- α-Bi(SeO₃)Cl: r²SCAN powder SHG coefficient 1.57 pm/V, largest nonlinear optical coefficient d with fundamental and second harmonic polarised in the same direction 2.15 pm/V, Miller's rule coefficient Δ 0.054 pm/V
- Na₅Y₄Si₄O₁₆F (I4̄, No. 82): r²SCAN powder SHG coefficient 0.11 pm/V, largest nonlinear optical coefficient d with fundamental and second harmonic polarised in the same direction 0.15 pm/V, Miller's rule coefficient Δ 0.015 pm/V
- IrPS (P2₁3, No. 198): r²SCAN powder SHG coefficient 1.53 pm/V, largest nonlinear optical coefficient d with fundamental and second harmonic polarised in the same direction 2.09 pm/V, refractive index n 3.608, Miller's rule coefficient Δ 0.001 pm/V
- MgSnN2 (I-42d): r²SCAN powder SHG coefficient 5.10 pm/V, largest nonlinear optical coefficient d with fundamental and second harmonic polarised in the same direction 6.97 pm/V, Miller's rule coefficient Δ 0.051 pm/V
- defect chalcopyrite CdIn₂Te₄ (I4̄, No. 82): r²SCAN powder SHG coefficient 80.4 pm/V, largest nonlinear optical coefficient d with fundamental and second harmonic polarised in the same direction 110 pm/V, Miller's rule coefficient Δ 0.194 pm/V
- BiGaO2S (P4mm): r²SCAN powder SHG coefficient 15.1 pm/V, largest nonlinear optical coefficient d with fundamental and second harmonic polarised in the same direction 17.4 pm/V, Miller's rule coefficient Δ 0.094 pm/V
- WMo₂Se₂S₄ (P3m1, No. 156): r²SCAN powder SHG coefficient 9.83 pm/V, largest nonlinear optical coefficient d with fundamental and second harmonic polarised in the same direction 14.4 pm/V, Miller's rule coefficient Δ 0.009 pm/V
- NaCu2NbS4 (Ama2): r²SCAN powder SHG coefficient 6.29 pm/V, largest nonlinear optical coefficient d with fundamental and second harmonic polarised in the same direction 9.45 pm/V, Miller's rule coefficient Δ 0.115 pm/V
- CaLa₄Si₃O₁₃ (P6₃, No. 173): r²SCAN powder SHG coefficient 0.52 pm/V, largest nonlinear optical coefficient d with fundamental and second harmonic polarised in the same direction 0.92 pm/V, Miller's rule coefficient Δ 0.032 pm/V
- MgCdGe₂As₄ (I4̄, No. 82): r²SCAN powder SHG coefficient 153 pm/V, largest nonlinear optical coefficient d with fundamental and second harmonic polarised in the same direction 210 pm/V, Miller's rule coefficient Δ 0.126 pm/V
- NaP (P2₁2₁2₁, No. 19): r²SCAN powder SHG coefficient 14.3 pm/V, largest nonlinear optical coefficient d with fundamental and second harmonic polarised in the same direction 19.6 pm/V, Miller's rule coefficient Δ 0.066 pm/V
- Sr₈PtSi₂O₁₄ (C2, No. 5): r²SCAN powder SHG coefficient 0.70 pm/V, largest nonlinear optical coefficient d with fundamental and second harmonic polarised in the same direction 1.55 pm/V, Miller's rule coefficient Δ 0.045 pm/V